First-principles data

Task: estimate the r2SCAN meta-GGA result for Mo₂S₃ (molybdenum(III) sulfide) (No. 11).
Answer: minimum plasma frequency over all directions 0.97 eV, max. eigenvalue of the ωp tensor 4.64 eV, plasma frequency along the a axis 0.97 eV, plasma frequency along the b axis 4.64 eV, ħω_p,c 1.31 eV and root-mean-square Fermi speed ⟨v_F²⟩^(1/2) 4.02 10⁵ m/s

Q: What does r2SCAN meta-GGA give for TaRu₅ (No. 189)?
A: The minimum plasma frequency over all directions is 4.81 eV, the max. eigenvalue of the ωp tensor is 5.16 eV, the plasma frequency along the a axis is 4.81 eV, the plasma frequency along the b axis is 4.81 eV, the ħω_p,c is 5.16 eV and the root-mean-square Fermi speed ⟨v_F²⟩^(1/2) is 3.52 10⁵ m/s.

Q: What does r2SCAN meta-GGA give for Sr₄Nb₅O₁₅ (No. 12)?
A: The minimum plasma frequency over all directions is 3.59 eV, the max. eigenvalue of the ωp tensor is 3.73 eV, the plasma frequency along the a axis is 3.66 eV, the plasma frequency along the b axis is 3.73 eV, the ħω_p,c is 3.65 eV and the root-mean-square Fermi speed ⟨v_F²⟩^(1/2) is 5.84 10⁵ m/s.

Task: estimate the r2SCAN meta-GGA result for Sc₂SbS (No. 62).
Answer: minimum plasma frequency over all directions 1.48 eV, max. eigenvalue of the ωp tensor 2.55 eV, plasma frequency along the a axis 2.55 eV, plasma frequency along the b axis 2.55 eV, ħω_p,c 1.48 eV and root-mean-square Fermi speed ⟨v_F²⟩^(1/2) 3.47 10⁵ m/s

Task: estimate the r2SCAN meta-GGA result for Hf2TlC (P63/mmc).
Answer: minimum plasma frequency over all directions 1.86 eV, max. eigenvalue of the ωp tensor 4.97 eV, plasma frequency along the a axis 4.97 eV, plasma frequency along the b axis 4.97 eV, ħω_p,c 1.86 eV and root-mean-square Fermi speed ⟨v_F²⟩^(1/2) 7.31 10⁵ m/s

Q: What does DFT (PBEsol) give for AcPt₂In₄ (No. 62)?
A: The minimum plasma frequency over all directions is 2.50 eV, the max. eigenvalue of the ωp tensor is 5.49 eV, the plasma frequency along the a axis is 2.50 eV, the plasma frequency along the b axis is 5.49 eV, the ħω_p,c is 3.23 eV and the root-mean-square Fermi speed ⟨v_F²⟩^(1/2) is 6.08 10⁵ m/s.

Q: What does r2SCAN meta-GGA give for LiPdTl4 (I4/mcm)?
A: The minimum plasma frequency over all directions is 4.97 eV, the max. eigenvalue of the ωp tensor is 5.06 eV, the plasma frequency along the a axis is 4.97 eV, the plasma frequency along the b axis is 4.97 eV, the ħω_p,c is 5.06 eV and the root-mean-square Fermi speed ⟨v_F²⟩^(1/2) is 8.08 10⁵ m/s.

Q: What does r2SCAN meta-GGA give for HgBi₂ (No. 164)?
A: The minimum plasma frequency over all directions is 3.53 eV, the max. eigenvalue of the ωp tensor is 4.05 eV, the plasma frequency along the a axis is 3.53 eV, the plasma frequency along the b axis is 3.53 eV, the ħω_p,c is 4.05 eV and the root-mean-square Fermi speed ⟨v_F²⟩^(1/2) is 8.49 10⁵ m/s.

Task: estimate the r2SCAN meta-GGA result for TiTaN₂ (No. 166).
Answer: minimum plasma frequency over all directions 8.55 eV, max. eigenvalue of the ωp tensor 9.15 eV, plasma frequency along the a axis 9.15 eV, plasma frequency along the b axis 9.15 eV, ħω_p,c 8.55 eV and root-mean-square Fermi speed ⟨v_F²⟩^(1/2) 8.67 10⁵ m/s

Task: estimate the r2SCAN meta-GGA result for La₂SbO (No. 129).
Answer: minimum plasma frequency over all directions 1.32 eV, max. eigenvalue of the ωp tensor 3.82 eV, plasma frequency along the a axis 3.82 eV, plasma frequency along the b axis 3.82 eV, ħω_p,c 1.32 eV and root-mean-square Fermi speed ⟨v_F²⟩^(1/2) 4.30 10⁵ m/s

Task: estimate the r²SCAN+rVV10 result for Zr₅Sn₄ (No. 193).
Answer: minimum plasma frequency over all directions 2.31 eV, max. eigenvalue of the ωp tensor 3.61 eV, plasma frequency along the a axis 2.31 eV, plasma frequency along the b axis 2.31 eV, ħω_p,c 3.61 eV and root-mean-square Fermi speed ⟨v_F²⟩^(1/2) 3.71 10⁵ m/s

Task: estimate the r2SCAN meta-GGA result for Sr₄Rh₃C₅ (No. 12).
Answer: minimum plasma frequency over all directions 0.35 eV, max. eigenvalue of the ωp tensor 3.17 eV, plasma frequency along the a axis 0.64 eV, plasma frequency along the b axis 3.17 eV, ħω_p,c 1.39 eV and root-mean-square Fermi speed ⟨v_F²⟩^(1/2) 3.41 10⁵ m/s

Task: estimate the r2SCAN meta-GGA result for Ca₅Hg₃ (No. 140).
Answer: minimum plasma frequency over all directions 2.70 eV, max. eigenvalue of the ωp tensor 3.09 eV, plasma frequency along the a axis 2.70 eV, plasma frequency along the b axis 2.70 eV, ħω_p,c 3.09 eV and root-mean-square Fermi speed ⟨v_F²⟩^(1/2) 3.50 10⁵ m/s

Q: What does r2SCAN meta-GGA give for Ti₄CO₅ (No. 12)?
A: The minimum plasma frequency over all directions is 1.43 eV, the max. eigenvalue of the ωp tensor is 3.14 eV, the plasma frequency along the a axis is 1.64 eV, the plasma frequency along the b axis is 3.14 eV, the ħω_p,c is 2.47 eV and the root-mean-square Fermi speed ⟨v_F²⟩^(1/2) is 2.49 10⁵ m/s.

Task: estimate the r²SCAN+rVV10 result for TiTe3 (P21/m).
Answer: minimum plasma frequency over all directions 0.79 eV, max. eigenvalue of the ωp tensor 5.71 eV, plasma frequency along the a axis 5.71 eV, plasma frequency along the b axis 2.60 eV, ħω_p,c 1.16 eV and root-mean-square Fermi speed ⟨v_F²⟩^(1/2) 6.51 10⁵ m/s

Task: estimate the r2SCAN meta-GGA result for Zr₃GaO (No. 63).
Answer: minimum plasma frequency over all directions 1.83 eV, max. eigenvalue of the ωp tensor 4.75 eV, plasma frequency along the a axis 4.75 eV, plasma frequency along the b axis 1.83 eV, ħω_p,c 2.79 eV and root-mean-square Fermi speed ⟨v_F²⟩^(1/2) 3.86 10⁵ m/s

Task: estimate the r2SCAN meta-GGA result for Hf3SnN (Cmcm).
Answer: minimum plasma frequency over all directions 2.20 eV, max. eigenvalue of the ωp tensor 4.85 eV, plasma frequency along the a axis 4.85 eV, plasma frequency along the b axis 2.20 eV, ħω_p,c 2.81 eV and root-mean-square Fermi speed ⟨v_F²⟩^(1/2) 4.21 10⁵ m/s

Q: What does r²SCAN+rVV10 give for Au4InSb3 (Cmmm)?
A: The minimum plasma frequency over all directions is 7.21 eV, the max. eigenvalue of the ωp tensor is 8.08 eV, the plasma frequency along the a axis is 7.21 eV, the plasma frequency along the b axis is 7.43 eV, the ħω_p,c is 8.08 eV and the root-mean-square Fermi speed ⟨v_F²⟩^(1/2) is 10.81 10⁵ m/s.

Task: estimate the r2SCAN meta-GGA result for Ti₃B₄ (No. 71).
Answer: minimum plasma frequency over all directions 3.21 eV, max. eigenvalue of the ωp tensor 5.17 eV, plasma frequency along the a axis 5.17 eV, plasma frequency along the b axis 3.44 eV, ħω_p,c 3.21 eV and root-mean-square Fermi speed ⟨v_F²⟩^(1/2) 4.50 10⁵ m/s

Q: What does r2SCAN meta-GGA give for MnPd₄Au₄ (No. 139)?
A: The minimum plasma frequency over all directions is 6.25 eV, the max. eigenvalue of the ωp tensor is 6.38 eV, the plasma frequency along the a axis is 6.38 eV, the plasma frequency along the b axis is 6.38 eV, the ħω_p,c is 6.25 eV and the root-mean-square Fermi speed ⟨v_F²⟩^(1/2) is 8.76 10⁵ m/s.

Task: estimate the r2SCAN meta-GGA result for Y₂CuGaGe₂ (No. 187).
Answer: minimum plasma frequency over all directions 1.71 eV, max. eigenvalue of the ωp tensor 5.17 eV, plasma frequency along the a axis 5.17 eV, plasma frequency along the b axis 5.17 eV, ħω_p,c 1.71 eV and root-mean-square Fermi speed ⟨v_F²⟩^(1/2) 5.79 10⁵ m/s

Task: estimate the r2SCAN meta-GGA result for Zr₅BSb₃ (No. 193).
Answer: minimum plasma frequency over all directions 2.25 eV, max. eigenvalue of the ωp tensor 2.75 eV, plasma frequency along the a axis 2.25 eV, plasma frequency along the b axis 2.25 eV, ħω_p,c 2.75 eV and root-mean-square Fermi speed ⟨v_F²⟩^(1/2) 3.86 10⁵ m/s

Q: What does r2SCAN meta-GGA give for Ca₂LaGa₄ (No. 71)?
A: The minimum plasma frequency over all directions is 1.61 eV, the max. eigenvalue of the ωp tensor is 3.51 eV, the plasma frequency along the a axis is 3.03 eV, the plasma frequency along the b axis is 3.51 eV, the ħω_p,c is 1.61 eV and the root-mean-square Fermi speed ⟨v_F²⟩^(1/2) is 3.95 10⁵ m/s.

Q: What does r2SCAN meta-GGA give for TiTa₃B₄ (No. 25)?
A: The minimum plasma frequency over all directions is 3.38 eV, the max. eigenvalue of the ωp tensor is 4.78 eV, the plasma frequency along the a axis is 4.78 eV, the plasma frequency along the b axis is 3.61 eV, the ħω_p,c is 3.38 eV and the root-mean-square Fermi speed ⟨v_F²⟩^(1/2) is 5.48 10⁵ m/s.